Simulation summary

## tungsten vacancy close to the a-HfO₂/ML-WS₂ interface, 3.1 Å into the monolayer WS2 from interface 2, at a site bonded to 6 S
HISS results
remark: one site in one model; the carrier is trapped on other atoms nearby; the same calculation in HSE06 missed its lab check
transition level above valence band of monolayer WS2 (-1/-2): 1.29 eV
transition level above valence band of monolayer WS2 (-2/-3): 1.91 eV